{"compound": "bare NiSi(010), in the setting Pnma, whose b is the shortest axis", "system": "surface Ni atom (bonded to 4 Si, and to Se of the adsorbate; 0.2 Å above the adsorbate-free surface's top heavy atom) beside intact adsorbed H2Se, coverage 0.89 per nm²", "method": "RPBE ΔSCF on r2SCAN+rVV10 geometries", "remark": "its lab check passed, but had no case like this; the thin slab distorts; the surface is metastable, as it has a lower form; its calibration, in a metal, may not carry over; at best metastable, as a reacted form is lower", "Ni 2p3/2 core-level binding energy (CLBE, Fermi-level reference, aligned to one measured peak) [eV]": 853.01}
{"compound": "pristine NiAl(110)", "system": "surface Ni atom (bonded to H, 6 Al and 4 Ni; 0.2 Å below the adsorbate-free surface's top heavy atom; one of 2 alike) beside reacted SiH(NMe2)3 (split into C6H18N3Si (on Al and Ni) and H (on Ni)), coverage 1.08 per nm²", "method": "RPBE ΔSCF on r2SCAN+rVV10 geometries", "remark": "its lab check passed, but had no case like this; other products may be lower", "Ni 2p3/2 core-level binding energy (CLBE, Fermi-level reference, aligned to one measured peak) [eV]": 852.74, "Ni 2p3/2 chemical shift referenced to the substrate's own Ni 2p3/2 line [eV]": -0.14}